Computed values

Task: estimate the HSE06 result for Ge8Te7Se (R3m, No. 160).
Answer: theoretical bandgap energy 0.63 eV

Q: What does r2SCAN give for Li3LuCl6 (C2, No. 5)?
A: The bulk modulus K is 20 GPa.

Task: estimate the r2SCAN result for the (111) face of B19 VPt (Pmma, No. 51).
Answer: electron work function 4.60 eV

Task: estimate the r2SCAN result for Zn3Mo2O9 (P21/m, No. 11).
Answer: E_form -1.93 eV per atom

Q: What does r2SCAN give for the (11-1) surface of Th5Pd2 (C2/c)?
A: The electron work function is 3.29 eV.

Task: estimate the r2SCAN result for Pd3CuGa4 (R3).
Answer: bulk modulus K 142 GPa

Q: What does r2SCAN give for SrPdIn6 (P4/mmm, No. 123)?
A: The bulk modulus K is 54 GPa.

Q: What does the study of a defect (r²SCAN, against HSE06's band edges, with one trapped carrier's self-interaction removed) give for F_{i} in Mg2GeSiN4 (Pmn21, No. 31)?
A: The defect formation energy E_f (EF at midgap, most favorable chemical potentials) is 3.36 eV and the formation energy of the interstitial with the Fermi level at midgap, referenced to the pure element is -1.99 eV.